At the r2SCAN level, a neutral S vacancy (site 1 of 5) in Cd8S7Se [Pmm2] (32-atom cell) shows an average nearest-neighbor outward relaxation at the defect site of -0.352 Å and a displacement d$_{max}$ of the most displaced host atom of 0.379 Å.
According to r2SCAN, a neutral Si-site vacancy (V$_{Si}$) (site 4 of 9) in Ge$_{7}$Si$_{9}$ [No. 8] (48-atom cell) (remark: doubtful: a label or description may not fit the structure that was computed) has an average nearest-neighbor outward relaxation at the defect site of -0.561 Å and a displacement d$_{max}$ of the most displaced host atom of 1.930 Å.
At the r2SCAN level, a neutral Al vacancy in In2GaAl2N5 [I-4m2] (50-atom cell) shows an average nearest-neighbor outward relaxation at the defect site of 0.353 Å and a displacement d$_{max}$ of the most displaced host atom of 0.371 Å.
According to r2SCAN, a neutral Zn-on-Ru antisite in RuPtZnAl [F-43m] (32-atom cell) has an average nearest-neighbor outward relaxation at the defect site of 0.055 Å and a displacement d$_{max}$ of the most displaced host atom of 0.087 Å.
According to r2SCAN+D3(BJ), a neutral Br-site vacancy (V$_{Br}$) in TaCl$_{3}$Br [No. 71] (30-atom cell) has an average nearest-neighbor outward relaxation at the defect site of 0.041 Å and a displacement d$_{max}$ of the most displaced host atom of 0.180 Å.
According to r2SCAN, a neutral Se-site vacancy (V$_{Se}$) (site 2 of 3) in La$_{8}$P$_{3}$Se$_{5}$ [No. 166] (32-atom cell) has an average nearest-neighbor outward relaxation at the defect site of -0.017 Å and a displacement d$_{max}$ of the most displaced host atom of 0.047 Å.
According to PBEsol, a neutral Ir-site vacancy (V$_{Ir}$) (site 1 of 2) in LiIr$_{2}$AgO$_{6}$ [No. 146] (40-atom cell) has an average nearest-neighbor outward relaxation at the defect site of 0.062 Å.
At the r2SCAN level, a neutral Au-site vacancy (V$_{Au}$) (site 1 of 4) in La$_{3}$Au$_{8}$Al$_{3}$ [No. 2] (28-atom cell) (remark: doubtful: the result may have an error that comes from the set-up or the analysis) shows an average nearest-neighbor outward relaxation at the defect site of -0.157 Å.
At the PBEsol level, a neutral Y-on-Co antisite defect (Y$_{Co}$) (site 5 of 5) in YZr$_{2}$Co$_{9}$ [No. 160] (36-atom cell) shows an average nearest-neighbor outward relaxation at the defect site of 0.140 Å and a displacement d$_{max}$ of the most displaced host atom of 0.301 Å.
According to r2SCAN, a neutral Hf vacancy (site 2 of 2) in MgHf4Zr5 [P4/mmm] (40-atom cell) has an average nearest-neighbor outward relaxation at the defect site of -0.024 Å and a displacement d$_{max}$ of the most displaced host atom of 0.105 Å.
According to r2SCAN, a neutral Al-site vacancy (V$_{Al}$) in NaAlP$_{2}$S$_{6}$ [No. 43] (40-atom cell) has an average nearest-neighbor outward relaxation at the defect site of 0.019 Å and a displacement d$_{max}$ of the most displaced host atom of 0.780 Å.
According to r2SCAN, a neutral As-on-Sb antisite defect (As$_{Sb}$) (site 2 of 2) in Ga$_{7}$PAs$_{4}$Sb$_{2}$ [No. 5] (28-atom cell) has an average nearest-neighbor outward relaxation at the defect site of -0.124 Å and a displacement d$_{max}$ of the most displaced host atom of 0.131 Å.